First-principles data

With revPBE+D3(BJ), we obtain for rhombohedral ZnSiPAs (space group R3m, #160) an electronic DOS in a window of about ±0.4 eV centered on the Fermi energy of 0.072 states/eV per atom. With DFT (r2SCAN), we obtain for Ru incorporated on the Fe sublattice in tetragonal FeMnTi2 (space group P4/mmm, #123) (under +1.5% of biaxial strain in the (001) plane, 1 in 8) (remark: doubtful) an electronic DOS in a window of about ±0.4 eV centered on the Fermi energy of 0.686 states/eV per atom, a DOS spin polarization near EF of -50.83 %, a total spin moment per cell of 7.301 μB and a maximum local spin moment of 1.651 μB. Calculations on Pb incorporated on the In sublattice (next to 6 Te) in trigonal GaIn2Te2Se (space group P3m1, #156) (25% Pb) with revTPSS yield an electronic DOS in a window of about ±0.4 eV centered on the Fermi energy of 0.326 states/eV per atom. With DFT (r2SCAN), we obtain for rhombohedral Bi3V6Sb (space group R3m, #160) an electronic DOS in a window of about ±0.4 eV centered on the Fermi energy of 0.827 states/eV per atom and a ΔE_mix vs. R-3m V3Sb2 and R-3m V3Bi2 of 16.59 meV/atom. With r2SCAN+rVV10, we obtain for Hf substituting for Nb in TaNb2CN2 (space group Immm) (25% Hf) an electronic DOS in a window of about ±0.4 eV centered on the Fermi energy of 0.360 states/eV per atom. With MS2, we obtain for α-tungsten diphosphide an electronic DOS in a window of about ±0.4 eV centered on the Fermi energy of 0.314 states/eV per atom. With DFT (r2SCAN), we obtain for hexagonal Nb2TaZrN4 (space group P-6m2, #187) an electronic DOS in a window of about ±0.4 eV centered on the Fermi energy of 0.250 states/eV per atom. With DFT (r2SCAN), we obtain for trigonal Mo2Nb3TiC3 (space group P3m1, #156) an electronic DOS in a window of about ±0.4 eV centered on the Fermi energy of 0.490 states/eV per atom.